First-principles data

A F–Zr defect pair (F_O–Zr_Hf) in monoclinic HfO₂ (charge 0, spin 1/2, on the O site with 3 Hf at a mean 2.08 Å, about C1 symmetry, nucleus: Hf with 7 O at 2.05 to 2.25 Å, 3.36 Å from the atom with the most spin) was studied in HSE06 (remark: hardly checked against measurements for such a metal; the isotropic part lacks core polarization), where its ¹⁷⁷Hf A-tensor eigenvalue of smallest magnitude equals 15.5 MHz, its principal component of A(¹⁷⁷Hf) with the second-largest magnitude equals 16.5 MHz and its largest-magnitude principal value of the ¹⁷⁷Hf hyperfine tensor equals 16.9 MHz.
Hf on Al's site in wurtzite AlN [P63mc] (charge -1, spin 1, about Cs symmetry, nucleus: Hf with 5 N at 2.06 to 2.80 Å, part of the defect and with the most spin) was studied in HSE06 (remark: hardly checked against measurements for such a metal; the ground state is unsure; the orbital term is left out, and may be large; the isotropic part lacks core polarization), where its ¹⁷⁷Hf A-tensor eigenvalue of smallest magnitude equals 64.7 MHz, its principal component of A(¹⁷⁷Hf) with the second-largest magnitude equals 74.0 MHz and its largest-magnitude principal value of the ¹⁷⁷Hf hyperfine tensor equals 109 MHz.
A Ti–H defect pair (Ti_Hf–Hᵢ) in HfO₄Zr [Pc] (polar orthorhombic phase, Hf and Zr in alternate (001) planes, charge -2, spin 1/2, about C1 symmetry, nucleus: Hf with 1 H at 1.98 Å and 7 O at 2.06 to 2.49 Å, 3.61 Å from the atom with the most spin) was studied in HSE06 (remark: hardly checked against measurements for such a metal; the isotropic part lacks core polarization), where its ¹⁷⁷Hf A-tensor eigenvalue of smallest magnitude equals 0.19 MHz, its principal component of A(¹⁷⁷Hf) with the second-largest magnitude equals 0.33 MHz and its largest-magnitude principal value of the ¹⁷⁷Hf hyperfine tensor equals 0.52 MHz.
Within HSE06, a Hf–N defect pair (Hf_Si–N_O) in quartz (O₂Si) [P3₂21] (charge +1, spin 1, about C1 symmetry, nucleus: Hf with 5 O at 1.88 to 2.86 Å and 1 N at 2.33 Å, part of the defect, 2.33 Å from the atom with the most spin) (remark: the isotropic part lacks core polarization) is found to have a ¹⁷⁷Hf A-tensor eigenvalue of smallest magnitude of -20.8 MHz, a principal component of A(¹⁷⁷Hf) with the second-largest magnitude of -20.9 MHz and a largest-magnitude principal value of the ¹⁷⁷Hf hyperfine tensor of -22.2 MHz.